Computed values

formula & system & functional & remark & initial-state Zn 1s core-level shift (CLS) from the mean Zn binding energy in the defect-free film [eV] & defect-induced initial-state shift in the Zn 1s binding energy of the same atom [eV] \\
\hline
low-density amorphous InGaZnO4 (5.53 g/cm³) & Zn atom (bonded to 4 O; 3.85 Å from the defect) at interstitial H (charge +1; as a hydroxyl; nearest metals In at 2.6 Å, In at 2.6 Å, Ga at 2.8 Å, Zn at 3.1 Å and In at 3.1 Å) & r2SCAN meta-GGA & not checked against measurements; a learned potential made the glass; includes a lasting rearrangement of the glass; without the cell's charged background, about 0.2 eV higher per unit of positive charge; with the core hole its sign may differ & -0.34 & -0.03 \\
amorphous In-Ga-Zn-O (In:Ga:Zn = 5:1:3) & Zn atom (bonded to 4 O; 2.76 Å from the defect) at interstitial H (charge -1; as H on metal; nearest metals In at 1.8 Å, Zn at 1.9 Å, In at 2.7 Å, Zn at 2.8 Å and Zn at 3.6 Å) & r2SCAN meta-GGA & not checked against measurements; a learned potential made the glass; usually not the lowest form at this charge; without the cell's charged background, about 0.2 eV higher per unit of positive charge; with the core hole its sign may differ & -0.13 & -0.11 \\
amorphous In-Ga-Zn-O (In:Ga:Zn = 1:2:1) & Zn atom (bonded to 4 O; 2.47 Å from the defect) at interstitial H (charge -1; as a hydroxyl; nearest metals Ga at 2.4 Å, Zn at 2.5 Å, Zn at 2.5 Å, In at 2.6 Å and Ga at 2.8 Å) & r2SCAN meta-GGA & not checked against measurements; a learned potential made the glass; metals trap two of the electrons, and in HSE06 such forms are almost never as stable as charge +1; without the cell's charged background, about 0.2 eV higher per unit of positive charge; with the core hole its sign may differ & 0.29 & -0.03 \\
amorphous Ga-Zn oxide (Ga:Zn = 1:5) & Zn atom (bonded to 3 O; to 4 O without the defect; 1.92 Å from the defect) at an O vacancy (charge 0; the missing O was bonded to 4 Zn; nearest metals Zn at 1.6 Å, Zn at 1.7 Å, Zn at 1.7 Å, Zn at 1.9 Å and Zn at 3.7 Å) & r2SCAN meta-GGA & not checked against measurements; a learned potential made the glass; with the core hole its sign may differ & 0.99 & 0.88 \\
amorphous In-Ga-Zn-O (In:Ga:Zn = 1:1:2) & Zn atom (bonded to 4 O; 3.74 Å from the defect) at interstitial H (charge -1; as H on metal; nearest metals Zn at 1.7 Å, Ga at 1.7 Å, Zn at 2.9 Å, Zn at 3.0 Å and In at 3.3 Å) & r2SCAN meta-GGA & not checked against measurements; a learned potential made the glass; usually not the lowest form at this charge; includes a lasting rearrangement of the glass; without the cell's charged background, about 0.2 eV higher per unit of positive charge; with the core hole its sign may differ & -0.26 & 0.14 \\
a-InZnO (In:Zn = 1:3) & Zn atom (bonded to 4 O; 3.41 Å from the defect) at an O vacancy (charge 0; the missing O was bonded to 2 In and 2 Zn; nearest metals In at 1.4 Å, Zn at 2.1 Å, In at 2.7 Å, Zn at 3.2 Å and Zn at 3.3 Å) & r2SCAN meta-GGA & not checked against measurements; a learned potential made the glass; includes a lasting rearrangement of the glass; with the core hole its sign may differ & -0.09 & -0.02 \\
amorphous In-Ga-Zn-O (In:Ga:Zn = 1:3:6) & Zn atom (with a share of the trapped electrons; neighbours O at 1.92, 2.17 and 2.19 Å; nearest metal Ga at 2.45 Å; 1.56 Å from the defect) at an O vacancy (charge 0; the missing O was bonded to 1 Ga and 2 Zn; nearest metals Zn at 1.6 Å, Ga at 1.6 Å, Zn at 2.2 Å, Zn at 2.6 Å and Ga at 3.3 Å) & r2SCAN meta-GGA & not checked against measurements; a learned potential made the glass; with the core hole its sign may differ & 0.92 & 0.54 \\
a-InZnO (In:Zn = 1:5) & Zn atom (bonded to 4 O; to 5 O without the defect; 3.17 Å from the defect) at interstitial H (charge -1; as a hydroxyl; nearest metals Zn at 2.4 Å, Zn at 2.5 Å, Zn at 2.5 Å, Zn at 2.6 Å and Zn at 2.7 Å) & r2SCAN meta-GGA & not checked against measurements; a learned potential made the glass; metals trap two of the electrons, and in HSE06 such forms are almost never as stable as charge +1; includes a lasting rearrangement of the glass; without the cell's charged background, about 0.2 eV higher per unit of positive charge; with the core hole its sign may differ & 0.36 & 0.29 \\
a-GaZnO (Ga:Zn = 1:2) & Zn atom (bonded to 4 O; 3.74 Å from the defect) at interstitial H (charge +1; as a hydroxyl; nearest metals Zn at 2.5 Å, Zn at 2.7 Å, Zn at 2.8 Å, Ga at 2.8 Å and Ga at 3.1 Å) & r2SCAN meta-GGA & not checked against measurements; a learned potential made the glass; includes a lasting rearrangement of the glass; without the cell's charged background, about 0.2 eV higher per unit of positive charge; with the core hole its sign may differ & -0.10 & 0.08 \\
amorphous In-Ga-Zn-O (In:Ga:Zn = 2:1:1) & Zn atom (neighbours O at 1.92 and 1.93 Å; H at 1.64 and 1.65 Å; nearest metal In at 2.85 Å; 1.54 Å from the defect) at an O vacancy holding two H (charge 0; as two H on metals; the missing O was bonded to 1 In, 1 Ga and 1 Zn; nearest metals Zn at 1.5 Å, Ga at 2.0 Å, In at 2.2 Å, Ga at 2.8 Å and Zn at 3.7 Å) & r2SCAN meta-GGA & not checked against measurements; a learned potential made the glass; with the core hole its sign may differ & 0.97 & 0.92 \\
amorphous In-Ga-Zn-O (In:Ga:Zn = 4:2:3) & Zn atom (neighbours O at 1.93, 2.03, 2.31 and 2.31 Å; H at 1.61 Å; nearest metal In at 3.16 Å; 1.61 Å from the defect) at an O vacancy holding one H (charge -1; as H on metal; the missing O was bonded to 3 In and 1 Zn; nearest metals In at 1.9 Å, In at 2.2 Å, In at 2.2 Å, In at 2.4 Å and Zn at 2.9 Å) & r2SCAN meta-GGA & not checked against measurements; a learned potential made the glass; it may ionize in a larger cell; metals trap two of the electrons, and in HSE06 such forms are almost never as stable as charge +1; without the cell's charged background, about 0.2 eV higher per unit of positive charge; with the core hole its sign may differ & 0.05 & 0.16 \\
amorphous In-Ga-Zn-O (In:Ga:Zn = 5:1:6) & Zn atom (bonded to 4 O; 2.89 Å from the defect) at an O vacancy holding one H (charge -1; as H on metal; the missing O was bonded to 3 In; nearest metals In at 1.9 Å, In at 2.2 Å, In at 2.4 Å, In at 2.5 Å and Ga at 3.6 Å) & r2SCAN meta-GGA & not checked against measurements; a learned potential made the glass; it may ionize in a larger cell; metals trap two of the electrons, and in HSE06 such forms are almost never as stable as charge +1; includes a lasting rearrangement of the glass; without the cell's charged background, about 0.2 eV higher per unit of positive charge; with the core hole its sign may differ & -0.31 & 0.23 \\